Simulation summary

Within (RPA+rSE)@PBEsol//r²SCAN+rVV10, the reaction HF(g) → HF(surface, split or whole) on rearranged form of bare β-Si3N4(0001), after adsorbing 4.7 HF per nm² (1.50 nm² cell) (remark: not checked against measurements; a rebuilt layer, which a real surface needn't reach; its edge-sharing tetrahedra may be unusually reactive) is found to have an average reaction energy from zero to this coverage of -3.96 eV.
The reaction 1/2 O2(g) → O(surface) on O adsorbed on clean Pd(111), coverage 22.9 nm⁻² (0.79 nm² cell) was studied in r²SCAN+rVV10 (remark: this method missed its lab check; a rebuilt layer, which a real surface needn't reach; its electronic state is in doubt; r2SCAN+rVV10's magnetism here may be an artefact), where its average reaction energy from zero to this coverage equals -0.83 eV and its avg. reaction energy, initial coverage 15.3 nm⁻², final coverage as stated equals -0.64 eV.
Within rev-vdW-DF2//r²SCAN+rVV10, the reaction OH(surface) + 1/2 Cl2(g) → Cl(surface) + 1/2 O2(g) + 1/2 H2(g) on Ge(100)-(2×1), with one OH and one H on each dimer, and every OH on the same side of the row, after replacing 0.8 OH per nm² by Cl (1.28 nm² cell) (remark: r2SCAN+rVV10 missed its lab check on metals) is found to have an average reaction energy from zero to this coverage of 0.94 eV.
The reaction Cl(g) → Cl(surface) on initially bare Ta(110), after adsorbing 4.3 Cl per nm² (0.92 nm² cell) was studied in rev-vdW-DF2//r²SCAN+rVV10 (remark: r2SCAN+rVV10 missed its lab check), where its average reaction energy from zero to this coverage equals -4.77 eV.
Within HSE06//r²SCAN+rVV10, the reaction HCl(g) → HCl(surface, split or whole) on GaN(0001) surface precovered with 3/4 ML OH and 1/4 ML H₂O atop Ga, with 1.9 HCl per nm² then adsorbed (1.05 nm² cell) (remark: not checked against measurements; a rebuilt layer, which a real surface needn't reach; the polar slab has an unscreened field; the starting surface has a lower form) is found to have an average reaction energy from zero to this coverage of -1.80 eV and an avg. reaction energy, initial coverage 1.0 nm⁻², final coverage as stated of -2.21 eV.
The reaction Br(g) → Br(surface) on Br adsorbed on clean W(110), coverage 1.2 nm⁻² (0.85 nm² cell) was studied in rev-vdW-DF2//r²SCAN+rVV10 (remark: r2SCAN+rVV10 missed its lab check), where its average reaction energy from zero to this coverage equals -3.88 eV.
Within RPBE//r²SCAN+rVV10, the reaction O(g) → O(surface) on initially unpassivated GaAs(110) with oxygen adsorbed to an areal density of 13.3 atoms/nm² (1.35 nm² cell) (remark: r2SCAN+rVV10 missed its lab check on metals; a rebuilt layer, which a real surface needn't reach) is found to have an average reaction energy from zero to this coverage of -4.97 eV.
Within r²SCAN+rVV10, the reaction HF(g) → F(surface) + 1/2 H2(g) on initially bare Cu(100), after adsorbing 3.9 F per nm² (1.01 nm² cell) (remark: this method missed its lab check) is found to have an average reaction energy from zero to this coverage of -0.49 eV.
The reaction O(surface) + Cl2(g) → 2 Cl(surface) + 1/2 O2(g) on restructured clean m-ZrO₂(001) after substituting 2 Cl for each of 0.9 O atoms per nm² (1.07 nm² cell) was studied in HSE06//r²SCAN+rVV10 (remark: not checked against measurements), where its average reaction energy from zero to this coverage equals -1.90 eV.
The reaction O(surface) + 2 HBr(g) → 2 Br(surface) + H2O(g) on initially bare hexagonal La2O3(0001), after replacing 3.3 O per nm² by 2 Br each (1.20 nm² cell) was studied in rev-vdW-DF2//r²SCAN+rVV10 (remark: not checked against measurements; a rebuilt layer, which a real surface needn't reach), where its average reaction energy from zero to this coverage equals -2.74 eV and its avg. reaction energy, initial coverage 1.7 nm⁻², final coverage as stated equals -3.02 eV.
The reaction O(surface) + H2S(g) → S(surface) + H2O(g) on bixbyite Y₂O₃(111), initially bare, in which S has replaced 1.5 O nm⁻² (1.94 nm² cell) was studied in RPBE//r²SCAN+rVV10 (remark: not checked against measurements), where its average reaction energy from zero to this coverage equals -0.08 eV and its avg. reaction energy, initial coverage 0.5 nm⁻², final coverage as stated equals -0.04 eV.
Within r²SCAN+rVV10, the reaction HCl(g) → HCl(surface, split or whole) on HCl-dosed m-WO₃(001), initially clean, at an uptake of 0.9 HCl nm⁻² (1.08 nm² cell) (remark: not checked against measurements) is found to have an average reaction energy from zero to this coverage of -0.71 eV.
The reaction HCl(g) → Cl(surface) + 1/2 H2(g) on Cl/Si(111), coverage 3.9 Cl nm⁻², adsorbed on the clean 2×2 adatom/rest-atom reconstruction (1.53 nm² cell) was studied in HSE06//r²SCAN+rVV10 (remark: r2SCAN+rVV10 missed its lab check on metals), where its average reaction energy from zero to this coverage equals -1.71 eV.
The reaction 1/2 H2(g) → H(surface) on 14.9 H/nm² adsorbed on the initially bare 4H-SiC (112̄0) surface (1.07 nm² cell) was studied in RPBE//r²SCAN+rVV10 (remark: r2SCAN+rVV10 missed its lab check on metals), where its average reaction energy from zero to this coverage equals -1.11 eV and its avg. reaction energy, initial coverage 11.2 nm⁻², final coverage as stated equals -1.11 eV.
The reaction F(g) → F(surface) on Ir(111), with a quarter layer of O in fcc hollows (2×2), after adsorbing 11.8 F per nm² (1.02 nm² cell) was studied in rev-vdW-DF2//r²SCAN+rVV10 (remark: r2SCAN+rVV10 missed its lab check; a rebuilt layer, which a real surface needn't reach; r2SCAN+rVV10's magnetism here may be an artefact), where its average reaction energy from zero to this coverage equals -3.31 eV.
Within RPBE//r²SCAN+rVV10, the reaction H2S(g) → S(surface) + H2(g) on S adsorbed on clean Mo(211), coverage 6.2 nm⁻² (0.97 nm² cell) (remark: r2SCAN+rVV10 missed its lab check; r2SCAN+rVV10's magnetism here may be an artefact) is found to have an average reaction energy from zero to this coverage of -2.20 eV.
Within RPBE//r²SCAN+rVV10, the reaction HF(g) → HF(surface, split or whole) on α-quartz SiO2(10-10) with 7.6 vicinal silanols per nm², after adsorbing 6.1 HF per nm² (1.31 nm² cell) (remark: not checked against measurements) is found to have an average reaction energy from zero to this coverage of -0.53 eV and an avg. reaction energy, initial coverage 4.6 nm⁻², final coverage as stated of -0.45 eV.
The reaction HBr(g) → Br(surface) + 1/2 H2(g) on initially unpassivated InP(110) with bromine adsorbed to an areal density of 8.2 atoms/nm² (1.47 nm² cell) was studied in HSE06//r²SCAN+rVV10 (remark: r2SCAN+rVV10 missed its lab check on metals; a rebuilt layer, which a real surface needn't reach), where its average reaction energy from zero to this coverage equals -0.71 eV.
The reaction N(surface) + O2(g) → 2 O(surface) + 1/2 N2(g) on initially bare ZrN(100), after replacing 1.2 N per nm² by 2 O each (0.84 nm² cell) was studied in rev-vdW-DF2//r²SCAN+rVV10 (remark: not checked against measurements), where its average reaction energy from zero to this coverage equals -5.65 eV.